Simulation summary

[GGA-PBEsol] AlAgGeS4 (space group I-4), +2% uniaxial strain along [001], other dimensions held: me* = 0.33 mₑ
[r2SCAN+D3(BJ)] Bi2S2Se (space group R-3m): me* = 0.20 mₑ
[r2SCAN+rVV10] PdBa2Te (space group R-3m): me* = 0.28 mₑ
[HLE17] Y4In3BN8 (space group P3m1): me* = 0.11 mₑ
[GGA-PBEsol] Sb4SSeTe4, 2D sheet, -1% uniaxial strain along a shortest lattice vector: me* = 0.11 mₑ
[r2SCAN+D3(BJ)] ZrCu2S3 (space group P2_1/m): me* = 0.77 mₑ
[GGA-PBEsol] SnNb2O6 (space group C2/c) (remark: doubtful): me* = 1.47 mₑ
[mBJ] C3H12AlN (space group R3m): me* = 1.45 mₑ
[DFT-LDA] AsSe2 (space group C2): me* = 0.85 mₑ
[HSE06 hybrid DFT] WSeBr2I2 (space group P1) (remark: doubtful): me* = 1.83 mₑ
[r2SCAN meta-GGA] ZnHgSSe (space group P6_3mc): me* = 0.07 mₑ
[r2SCAN meta-GGA] Ti2BaO5 (space group C2/m), at 12 GPa: me* = 0.89 mₑ